Calculations on hexagonal Zn3TmP3 (P6_3/mmc, #194) with r²SCAN shifted to the HSE06 gap (remark: 4f levels left out) yield a calculated onset energy in excess of the band gap Eg of 1.32 eV, a photon energy at which the direct absorption coefficient reaches 10 μm⁻¹ of 2.50 eV, an α at 589 nm (direct transitions only) of 0.025 per μm and a theoretical maximum power conversion efficiency of a 0.5 μm thick solar cell from direct absorption of 5.5 %.
Calculations on tetragonal Al3GaAu4Sr2 (P-4m2, #115) with r2SCAN meta-GGA yield a width of the hyperbolic region of 0.00 eV and an average interband contribution to Im(ε) in the 800–2500 nm range of 47.
With r²SCAN+rVV10 shifted to the HSE06 gap, we obtain for rhombohedral SnCa3Br8 (R-3m, #166) an ordinary refractive index at 589 nm of 2.02 and a refractive index n in the crystallographic c direction at λ = 589 nm of 1.97.
With r2SCAN meta-GGA, we obtain for orthorhombic PdGeTe (Pca2_1, #29) a second-order elastic constant C11 of 183 GPa, a second-order elastic constant C12 of 58.9 GPa, a second-order elastic constant C13 of 50.2 GPa, a second-order elastic constant C22 of 168 GPa, a second-order elastic constant C23 of 47.9 GPa and a second-order elastic constant C33 of 189 GPa.
Calculations on rhombohedral TiZr3N4 (R-3m, #166) with r2SCAN meta-GGA yield an interband ε2 at 0.5 eV of 55, an interband ε2 at 0.75 eV of 14, an interband ε2 at 1 eV of 6.0, an interband ε2 at 1.25 eV of 3.5, an interband ε2 at 1.5 eV of 2.4 and an interband ε2 at 2 eV of 1.5.
With r²SCAN+U+rVV10, we obtain for trigonal IrNiCsBr6 (P312, #149) an average volume of cesium atoms by Bader partitioning of 39.3 Å³, an average volume of nickel atoms by Bader partitioning of 11.1 Å³, an average volume of iridium atoms by Bader partitioning of 16.3 Å³ and an average volume of bromine atoms by Bader partitioning of 33.4 Å³.
With r2SCAN meta-GGA, we obtain for hexagonal Pb3MnCa5 (P6_3/mcm, #193) a total magnetic moment per atom of 0.0 μB/atom.
Calculations on Ba2NdCu3O6 (P4/mmm) with r²SCAN+U yield a net magnetic moment excluding 4f moments of 0.00 μB per formula unit.
With r²SCAN+rVV10, we obtain for monoclinic C7H7BrN2O (P2_1, #4) a shear elastic modulus of 5.0 GPa, a Young's modulus (Y) of 13.4 GPa, a transverse contraction ratio of 0.35, a density ρ of 1.91 g cm⁻³, a K of 14.0 GPa and an A^U of 6.8.
With r2SCAN meta-GGA, we obtain for tetragonal Ag8Pd4Ba (I4/mmm, #139) a N(EF) of 0.29 per eV per atom.
Calculations on triclinic Cu3Mo2O10H2 (P-1, #2) with HSE06 hybrid DFT yield a calculated energy gap of 3.8 eV.
With HSE06 hybrid DFT, we obtain for triclinic C13H13N5O6 (P-1, #2) a calculated energy gap of 3.1 eV.
With HSE06 hybrid DFT, we obtain for orthorhombic PuNpSc2O8 (Cmmm, #65) a calculated energy gap of 2.7 eV.
With r2SCAN meta-GGA, we obtain for tetragonal SnAuBa2 (P4/mmm, #123) an average volume of barium atoms by Bader partitioning of 28.6 Å³, an average volume of gold atoms by Bader partitioning of 37.2 Å³ and an average volume of tin atoms by Bader partitioning of 44.6 Å³.
With r2SCAN meta-GGA, we obtain for monoclinic TiCr2Se4 (Cm, #8) a mean Bader effective charge QB of Cr of 1.17 e, a mean Bader effective charge QB of Ti of 1.60 e and a mean Bader effective charge QB of Se of -0.99 e.
Calculations on rhombohedral Pu3ScCs4S8 (R-3m, #166) with r²SCAN+rVV10 yield a m*_DOS (electrons) of 13 m₀, a conduction band effective density of states Nc at 300 K of 1.1e+21 cm^-3, an energy offset of the next same-spin conduction band of 0.00 eV, an energy of the opposite-spin conduction band minimum above the CBM of 0.28 eV, a hole effective mass of 42 m₀ and a mh* (DOS) of 12 m₀.
With r2SCAN meta-GGA, we obtain for monoclinic AlCu3Ni6 (P2_1/m, #11) a Fermi-level DOS projected onto Ni 3d orbitals (per eV per Ni atom) of 0.97, a Fermi-level DOS projected onto Cu 3d orbitals (per eV per Cu atom) of 0.27 and a Fermi-level DOS projected onto Al 3p orbitals (per eV per Al atom) of 0.20.
With r2SCAN meta-GGA, we obtain for orthorhombic Sn2Ga7In (Cmmm, #65) a plasma frequency of 6.90 eV, a root-mean-square Fermi velocity of 10.8 ×10⁵ m/s, a product of resistivity and mean free path of 11.6 ×10⁻¹⁶ Ω m², a lowest plasma frequency ωp of 6.64 eV, an ωp,max of 7.13 eV and a product of resistivity and electron mean free path along the most favourable axis of 10.4 ×10⁻¹⁶ Ω m².
Calculations on monoclinic Ca3Cs2F8 (C2/m, #12) with r2SCAN meta-GGA yield a m*_DOS (electrons) of 0.60 m₀, a conduction band effective density of states Nc at 300 K of 1.2e+19 cm^-3, a splitting between the lowest and second-lowest conduction bands of 1.72 eV, a hole effective mass of 9.3 m₀, a mh* (DOS) of 11 m₀ and a valence band effective density of states Nv at 300 K of 9.4e+20 cm^-3.
Calculations on monoclinic C4H8ClF2NO2 (P2_1/c, #14) with r²SCAN+rVV10 yield an effective mass of electrons of 5.20 m₀.
With r2SCAN meta-GGA, we obtain for cubic PtEuSi (P2_13, #198) a Fermi-level DOS projected onto Eu 5d orbitals (per eV per Eu atom) of 0.17, a Fermi-level DOS projected onto Eu 4f orbitals (per eV per Eu atom) of 1.05, a Fermi-level DOS projected onto Pt 5d orbitals (per eV per Pt atom) of 0.072 and a Fermi-level DOS projected onto Si 3p orbitals (per eV per Si atom) of 0.15.
With r2SCAN meta-GGA, we obtain for orthorhombic Sn4CuCs3 (Pmmn, #59) a Cu–Sn nearest-neighbor distance of 2.67 Å, a Cs–Cu nearest-neighbor distance of 3.81 Å and a Cs–Sn nearest-neighbor distance of 3.87 Å.
Calculations on monoclinic GaAuY2 (P2_1/m, #11) with r2SCAN meta-GGA yield a heat of formation of -0.8 eV per atom.
Calculations on melilite-type CuSr2Si2O7 with HSE06 hybrid DFT yield a magnitude of the largest Cu magnetic moment within atomic spheres of 0.77 μ_B.
Calculations on Ta12Sn3As (Pmmm) with r2SCAN meta-GGA yield an average volume of tantalum atoms by Bader partitioning of 17.3 Å³, an average volume of tin atoms by Bader partitioning of 20.9 Å³ and an average volume of arsenic atoms by Bader partitioning of 19.8 Å³.
Calculations on Zr3Pt4Sb4 (I-42m) with HSE06 hybrid DFT yield a calculated min. direct gap of 1.90 eV, a calculated E_gap with SO coupling of 1.30 eV and a calculated direct band gap with SOC of 1.75 eV.
Calculations on triclinic Pt2Ni6W (P-1, #2) with r2SCAN meta-GGA yield a worst-axis resistivity scaling figure of merit ρ0 × λ of 16.9 ×10⁻¹⁶ Ω m² and a degree of spin polarization of the current of 20 %.
With r2SCAN meta-GGA, we obtain for hexagonal Pt3Hf3Mg2 (P6_3/mcm, #193) a spectral position of the reflectivity minimum of 410 nm and a reflectance at the local minimum of the reflection spectrum of 38 %.
Calculations on triclinic AlWV3 (P-1, #2) with r2SCAN meta-GGA yield a distance between nearest vanadium atoms of 2.53 Å, a V–W nearest-neighbor distance of 2.55 Å and a V–Al nearest-neighbor distance of 2.61 Å.
With r2SCAN meta-GGA, we obtain for monoclinic Nb3TaN (P2/m, #10) a Nb–N nearest-neighbor distance of 2.08 Å and a Ta–Nb nearest-neighbor distance of 2.80 Å.
With r2SCAN meta-GGA, we obtain for orthorhombic AuCu3Ge (Cmcm, #63) a L* value of 82, a CIELAB red-green coordinate a* of 6, a b* (CIELAB color) of 8 and a chroma C* of 10.
Calculations on Na3PrI6 (C2) with r²SCAN+rVV10 yield a m* of holes at 2° from the normal to (001) of 0.89 m₀, a mh at 2° to [100] of 2.4 m₀ and a hole effective mass along b of 3.3 m₀.